Computed values

formula  symmetry  method  energy separation between the CBM and the opposite-spin conduction band edge [eV]  vertical energy gap from the conduction band edge to the next band up [eV]  minimum VB1–VB2 splitting over states near the VBM [eV]  lowest hole effective mass in any crystal direction [m_e]  hole effective mass in the heaviest direction [m_e]  abs(E_v↑ − E_v↓) [eV]
LiTl3O2  C2/m  r²SCAN  0.00  0.84  0.58  0.74  1.51  0.00
NaGe2N3  Cmc21  a calculation of effective masses (r2SCAN on HSE06's structure, without spin-orbit coupling)  0.00  1.98  0.00  1.74  6.04  0.00
HgGa2Te2  R-3m  r²SCAN  0.00  0.66  1.08  0.10  1.04  0.00
chalcopyrite magnesium germanium phosphide  -  r²SCAN  0.00  0.29  0.15  0.34  0.61  0.00
HfSiTe4  Cmc21  r²SCAN  0.00  0.00  0.18  0.41  0.96  0.00
Cu7PS6  P213  a calculation of effective masses (r2SCAN on HSE06's structure, without spin-orbit coupling)  0.00  0.50  0.00  5.58  5.58  0.00
orthorhombic zinc germanium nitride  -  a calculation of effective masses (r2SCAN on HSE06's structure, without spin-orbit coupling)  0.00  2.53  0.00  0.80  2.38  0.00
TlTaO3  C2/m  a calculation of effective masses (r2SCAN on HSE06's structure, without spin-orbit coupling)  0.00  0.70  0.07  1.63  12.87  0.00
bismuth diselenide  C2/m  r²SCAN  0.00  0.56  0.14  0.19  2.36  0.00
rock salt barium oxide  -  a calculation of effective masses (r2SCAN on HSE06's structure, without spin-orbit coupling)  0.00  4.28  0.15  1.03  1.03  0.00
MgGa2SiN4  I-42m  a calculation of effective masses (r2SCAN on HSE06's structure, without spin-orbit coupling)  0.00  0.58  0.48  0.84  1.64  0.00
Bi4GeS7  P-3m1  r²SCAN  0.00  0.13  0.04  0.39  0.88  0.00